Computed values

The band of the bend of CH bonded to two C and Hf (the 5th highest in wavenumber of 5 such; 5 modes per cell) at the reacting site after the step N-H* + Hf(MeCp)2Me(OMe) → N-Hf(MeCp)2(OMe)* + CH4 on β-Si3N4(0001) with 6.0 NH2 and 6.0 NH per nm² (1.5 nm² cell) was studied in r2SCAN+rVV10 (remark: not checked against measurements; the product may have lower forms), where its per-cell infrared absorption intensity for light polarized normal to the surface equals 25 km/mol.
Within DFT-PBEsol, the band of the Si-O stretch of O bonded to Hf and Si (mixed with the bend of OH bonded to Hf and Si; one mode per cell) at the reacting site after the step O-HfCl3* + N2H4 → O-HfCl2(NHNH2)* + HCl (earlier: HfCl4 binds at O-H and loses Cl as HCl) on α-cristobalite SiO2(101) with 4.9 single silanols per nm² (1.6 nm² cell) (remark: not checked against measurements; another conformer than in r2SCAN+rVV10; the product may have lower forms) is found to have a per-cell infrared absorption intensity for light polarized normal to the surface of 140 km/mol.
The band of the C-H stretch of CH2 bonded to C and N (the higher in wavenumber of 2 such; 3 modes per cell) at the reacting site after the step Si-H* + Hf(NEtMe)4 → Si-Hf(NEtMe)3* + HNEtMe on Si(111) with 100% of its topmost atoms present as Si–H (one H each) (A$_{cell}$ = 1.2 nm²) was studied in rev-vdW-DF2 (remark: not checked against measurements; the product may have lower forms), where its per-cell infrared absorption intensity for light polarized normal to the surface equals 3.6 km/mol.
The band of the skeletal bend at C bonded to O, Ru and W (mixed with the skeletal bend at C bonded to O and W; skeletal bend at W bonded to four C and four Ru; the higher in wavenumber of 2 such; one mode per cell) at the reacting site after the step W(CO)5* → W(CO)4* + CO* (earlier: W(CO)6 dissociates at its bond to CO) on Ru(0001) with no preadsorbed species (A$_{cell}$ = 1.0 nm²) was studied in r2SCAN+rVV10 (remark: not checked against measurements; the product may have lower forms), where its per-cell infrared absorption intensity for light polarized normal to the surface equals 0.2 km/mol.
The band of the symmetric Hf-O stretch of OH bonded to two Hf (mixed with the Hf-O stretch of OH bonded to Hf; one mode per cell) at the reacting site before the step O-H* + MoO2Cl2 → O-MoO2Cl* + HCl on HfO$_2$ (amorphous, surface OH: 6.7 nm⁻²) (A$_{cell}$ = 1.2 nm²) was studied in rev-vdW-DF2 (remark: not checked against measurements; one small patch, and a learned potential made the glass; less sure, as it couples to atoms that were held), where its per-cell infrared absorption intensity for light polarized normal to the surface equals 21 km/mol.
The band of the antisymmetric deformation of CH3 bonded to three Mo (the higher in wavenumber of 2 such; one mode per cell) at the reacting site after the step InMe3 → InMe2* + Me* on Mo(110) with no preadsorbed species (A$_{cell}$ = 1.1 nm²) was studied in DFT-PBEsol (remark: not checked against measurements; the product may have lower forms), where its per-cell infrared absorption intensity for light polarized normal to the surface equals 0.2 km/mol.
Within r2SCAN+rVV10, the band of the skeletal bend at C bonded to O and Ru (mixed with the skeletal bend at Ru bonded to six C and O; the 2nd highest in wavenumber of 3 such; 2 modes per cell) at the reacting site after the step Ru(dmbd)(CO)3 → Ru(dmbd)(CO)2* + CO (dmbd = 2,3-dimethylbutadiene) on hydroxyl-covered (0001) face of alpha-Al$_2$O$_3$ with 15.3 bridged OH groups/nm² (A$_{cell}$ = 1.4 nm²) (remark: not checked against measurements; the product may have lower forms; less sure, as it couples to atoms that were held) is found to have a per-cell infrared absorption intensity for light polarized normal to the surface of 3.2 km/mol.
The band of the C-H stretch of CH2 bonded to two C (the 2nd highest in wavenumber of 3 such; one mode per cell) at the reacting site after the step Ru(EtCp)2 → C14H17Ru* + H* (Ru(EtCp)2 dissociates at a C-H bond of an ethyl's CH3) on Ir(111), with a quarter layer of O in fcc hollows (2×2) (1.0 nm² cell) was studied in r2SCAN+rVV10 (remark: not checked against measurements; the product may have lower forms), where its per-cell infrared absorption intensity for light polarized normal to the surface equals 6.2 km/mol.
The band of the Al-O stretch of OH bonded to Al (mixed with the Al-O stretch of O bonded to Al, Ga and Zn; the higher in wavenumber of 2 such; one mode per cell) at the reacting site after the step O-AlMe(OiPr)* + H2O → O-Al(OH)(OiPr)* + CH4 (earlier: AlMe2(OiPr) monomer binds at O-H and loses Me as CH4) on InGaZnO$_4$ (amorphous, surface OH: 6.9 nm⁻²) (A$_{cell}$ = 1.2 nm²) was studied in DFT-PBEsol (remark: not checked against measurements; one small patch, and a learned potential made the glass; the product may have lower forms), where its per-cell infrared absorption intensity for light polarized normal to the surface equals 110 km/mol.